With HSE06 on r2SCAN geometries, we obtain for an O atom (bonded to 2 Ga and 1 Zn; 3.89 Å from the defect) at an O vacancy (charge +2; the missing O was bonded to 3 Ga; nearest metals Ga at 2.2 Å, Ga at 2.2 Å, Ga at 2.8 Å, Ga at 3.3 Å and Zn at 3.4 Å) in amorphous oxide of Ga and Zn in the atomic ratio 2:1 (remark: such values missed their lab check; a learned potential made the glass; includes a lasting rearrangement of the glass) a NQCC C_Q for ¹⁷O of 6.14 MHz. Calculations on the complex formed by Hf-site Mg and the H interstitial in monoclinic hafnium oxide [P21/c] (charge -1, C1 symmetry, local vibrational mode: the 2nd highest of 3, a bend or wag of H across its bond to O) with DFT (r2SCAN) yield a proportion of the vibrational mode's kinetic energy localised on the hydrogen of the defect of 0.97. Calculations on O on As's site in zinc-blende AlAs [F-43m] (charge -1) with DFT (r2SCAN) yield an average net Bader charge of 2 aluminum atoms at a distance of 1.8 Å from the defect centre of 2.12 e, a Bader atomic charge at a single Al site (distance to defect centre: 2.0 Å) of 1.66 e, a Bader atomic charge at a single Al site (distance to defect centre: 3.1 Å) of 1.26 e, a 2-atom average QTAIM charge for the lower-valued of 2 kinds of As site 3.4 Å from the defect centre of -2.00 e, a Bader charge of one As atom 3.4 Å from the defect center (higher value of the 2 types at that distance) of -1.88 e and an average net Bader charge of 2 arsenic atoms at a distance of 3.7 Å from the defect centre of -1.99 e. With r2SCAN + spin-orbit coupling + Boltzmann transport, we obtain for alpha-Rh2As (remark: the same calculation in r2SCAN missed its lab check) an electron-phonon resistivity ρe-ph at T = 295 K of 4.57 micro-ohm cm, an electron-phonon resistivity ρe-ph at T = 373 K of 5.89 micro-ohm cm and an electron-phonon resistivity ρe-ph at T = 673 K of 10.9 micro-ohm cm. Calculations on Sc,F-codoped polar orthorhombic HfO2 (Pca2₁) with Sc on 3.12% of cation sites and F on 1.56% of anion sites (σ = 0, Hf31ScO63F SQS (one configuration), monodomain, direction 1 = longest axis, direction 3 = +P defined from the fluorite structure) with DFT-LDA (remark: not checked against measurements) yield a piezoelectric charge constant d33 of -2.4 pm/V, a piezoelectric charge constant d31 of -1.4 pm/V, a piezoelectric charge constant d32 of -1.8 pm/V, a piezoelectric charge constant d15 of -1.7 pm/V, a piezoelectric charge constant d24 of 7.1 pm/V and a thin-film piezoelectric coefficient d33,f along c, substrate-clamped of -3.51 pm/V. Calculations on substitutional Sc on the Si site at the (4,2) single Shockley stacking fault on the (0001) plane in silicon carbide [P63mc] (6H, Zhdanov sequence towards the Si face, q = -1) with DFT (r2SCAN) yield a Bader charge of Sc at the site nearest the fault plane of 1.73 e, a dNN(Sc), site closest to fault plane of 2.101 Å, a Q_Bader(Sc), far from the fault of 1.75 e and a Sc nearest-neighbour distance far from the fault plane of 2.106 Å. With r2SCAN+rVV10//rev-vdW-DF2, we obtain for the elementary step NH3* + O* → NH2* + OH* on Cu(111) (remark: the same calculation in rev-vdW-DF2 missed its lab check; a lower minimum lies just before the saddle) a reaction barrier referenced to the separately adsorbed reactants of 0.48 eV. Calculations on c-indium oxide with HSE06 (partly with r2SCAN force constants) + Boltzmann transport (3- and 4-phonon and isotope scattering) (remark: not checked against measurements) yield a κL at 200 K of 22.0 W/m·K, a κL at room temperature of 12.8 W/m·K, a κL at 400 K of 9.23 W/m·K and a κL at 600 K of 6.16 W/m·K. In experiments on In2O3 (Ia-3), the thermal conductivity is 13.09 W/(m K) (cubic, single crystal, 298 K).